Calculated properties

At the r2SCAN level, Zr$_3$NbC$_4$ [Pm$\bar{3}$m] shows a density of 6.85 g/cm³, an energy above competing phases of 17 meV/atom, a cohesive energy of 7.66 eV/atom and a states at Fermi level of 0.22 per eV per atom. According to Ziman's formula (on r2SCAN's electron-phonon coupling, with PBEsol's spin-orbit correction), TaMoTe$_4$ [Pmn2$_1$] has a rise of the phonon-limited resistivity with temperature at 300 K in r2SCAN, with any correction for spin-orbit coupling of 0.351 % per K. At the r2SCAN+U level, Mg2W3O8 [P63mc] shows a lattice thermal conductivity along a at 300 K by the Boltzmann equation in r2SCAN+U of 24.11 W/(m K), a lattice thermal conductivity along b at 300 K by the Boltzmann equation in r2SCAN+U of 24.11 W/(m K), a lattice thermal conductivity along c at 300 K by the Boltzmann equation in r2SCAN+U of 11.60 W/(m K), a lattice thermal conductivity in its best direction at 300 K by the Boltzmann equation in r2SCAN+U of 24.11 W/(m K), a free path beyond which half of the heat is carried at 300 K by the Boltzmann equation in r2SCAN+U of 99.7 nm and a mean lattice thermal conductivity with one isotope of each element at 300 K by the Boltzmann equation in r2SCAN+U of 20.30 W/(m K). At the r2SCAN+rVV10 level, CdIn$_4$P$_4$S [R3m] shows a volume of 25.4 Å³ per atom. According to r2SCAN+rVV10, HgIn$_4$As$_4$Se [R3m] has a free path beyond which half of the heat is carried at 300 K by the Boltzmann equation in r2SCAN of 23.6 nm and a share of the heat-carrying phonons' scattering that is by four-phonon collisions at 300 K by the Boltzmann equation in r2SCAN of 29.4 %. According to r2SCAN, discandium carbide [P$\bar{3}$m1] has a largest atomic moment of 0.10 μB, a magnetisation of 0.00 T, a size of the spin polarisation at Fermi level of 0.00 % and a lead of parallel spins over the best other order of -26 meV per magnetic atom. According to r2SCAN, LiCu$_2$AsS$_4$ [I$\bar{4}$2m] has a lattice thermal conductivity along a at 300 K by the Boltzmann equation in r2SCAN of 4.66 W/(m K), a lattice thermal conductivity along b at 300 K by the Boltzmann equation in r2SCAN of 4.66 W/(m K), a lattice thermal conductivity along c at 300 K by the Boltzmann equation in r2SCAN of 4.98 W/(m K), a free path beyond which half of the heat is carried at 300 K by the Boltzmann equation in r2SCAN of 98.8 nm, a mean lattice thermal conductivity with one isotope of each element at 300 K by the Boltzmann equation in r2SCAN of 4.79 W/(m K) and a share of the heat-carrying phonons' scattering that is by four-phonon collisions at 300 K by the Boltzmann equation in r2SCAN of 14.6 %. According to r2SCAN, Sr$_3$CuZn$_2$ [Pnma] has an energy of formation of -0.15 eV per atom.